Si(001)-(2×1) slab with the remaining surface sites passivated by hydrogen, band of the Ge-B stretch of BH2 bonded to Ge and Si (mixed with the bend of SiH bonded to B and two Si; one mode per cell) at the reacting site after the step BH3(g) → BH2* + H* (at the two atoms of one dimer (bare Si and bare Ge)), 2.4 nm² cell / GGA-PBEsol (remark: the product may have lower forms) / harmonic wavenumber: 518 cm-1
β-Si3N4(0001) with 6.0 NH2 and 6.0 NH per nm², band of the symmetric N-H stretch of weakly hydrogen-bonded NH2 bonded to Si (2 modes per cell) at the reacting site before the step N-H* + SiMe2(NMe2)2 → N-SiMe(NMe2)2* + CH4, 1.5 nm² cell / r2SCAN+rVV10 (remark: such values missed their lab check in r2SCAN+rVV10) / harmonic band position averaged over modes with intensities as weights: 3498 cm-1 / ν̃_harm with H replaced by ²H: 2529 cm-1
monoclinic hafnia, C at an interstitial site (Cᵢ), charge +4, C1 symmetry, local vibrational mode: the 4th highest of 4, mostly of atoms other than the defect's C / r²SCAN (remark: its lab check passed, but had no case like this; the structure may be metastable in r2SCAN) / harmonic wavenumber: 887 cm-1 / harmonic frequency with ¹³C substituted for ¹²C at the defect C atom: 885 cm-1
Q³ α-cristobalite SiO₂(101) surface (4.9 SiOH nm⁻²), band of the bend of OH bonded to Hf and Si (mixed with the wag of NH2 bonded to Hf and N; 2 modes per cell) at the reacting site after the step O-HfCl3* + N2H4 → O-HfCl2(NHNH2)* + HCl (earlier: HfCl4 binds at O-H and loses Cl as HCl), 1.6 nm² cell / r2SCAN+rVV10 (remark: such values missed their lab check in r2SCAN+rVV10; the product may have lower forms) / harmonic band position averaged over modes with intensities as weights: 1059 cm-1
wurtzite gallium nitride, complex of H at an interstitial site and substitutional As on the N site (Hᵢ–As_N), charge +1, Cs symmetry, local vibrational mode: the highest of 4, mainly a stretch of N-H / r²SCAN / harmonic wavenumber: 3136 cm-1 / ω_harm (72-site cell, 1 k-point): 3077 cm-1 / harmonic wavenumber with deuterium substituted for the hydrogen atom of the defect: 2291 cm-1 / harmonic vibrational frequency with one ¹⁴N atom 1.03 Å from the defect's H replaced by ¹⁵N: 3130 cm-1
α-aluminum oxide (R3̄c, No. 167), complex of substitutional N on the O site and substitutional Ge on the Al site (NO–GeAl), charge 0, C1 symmetry, local vibrational mode: the only one / PBEsol at r2SCAN's lattice (remark: its lab check passed, but had no case like this) / harmonic wavenumber: 925 cm-1